DFT results

According to HSE06 on r2SCAN geometries, an O atom (bonded to 2 In and 1 Ga; 3.84 Å from the defect) at an O vacancy (charge +2; the missing O was bonded to 3 In and 1 Zn; nearest metals Zn at 1.7 Å, In at 2.2 Å, In at 2.3 Å, Ga at 3.1 Å and Ga at 3.3 Å) in amorphous InGaZnO4 (a-InGaZnO4) (remark: such values missed their lab check; a learned potential made the glass; includes a lasting rearrangement of the glass) has a quadrupole coupling C_Q of ¹⁷O of 4.65 MHz.